DFT results

According to PBEsol, the RuAl(110)-supported Al_4 cluster (bare support) (lowest flat-lying form) has a shortest Al-Al distance within the cluster of 2.78 Å, a shortest distance to a surface Ru atom of 2.38 Å, a net Bader charge on the cluster of 3.42 e, a net Hirshfeld spin moment on the cluster of 0.0 μB and an adhesion energy against the free cluster frozen in this shape (positive if bound) of 12.61 eV.